Calculated properties

r2SCAN+rVV10 predicts that the reaction O-Hf(MeCp)2(OMe)* + H2S → O-Hf(MeCp)2(SH)* + MeOH (co-reactant's ligand exchange; following O-H* + Hf(MeCp)2Me(OMe) → O-Hf(MeCp)2(OMe)* + CH4; the grafted Hf is bonded to one O of the surface) on hydroxylated α-cristobalite SiO2(101) with 4.9 single silanols per nm² (A = 1.63 nm² per surface cell) has a Hf-S bond length of the newly formed bond in the product of 2.51 angstrom.